First-principles data

With revPBE, we obtain for ZnPdAl$_{2}$ [Fm-3m] a density of states within about 0.2 eV of the Fermi level of 0.491 states/eV per atom and a mean Fermi velocity of 7.662 10⁵ m/s.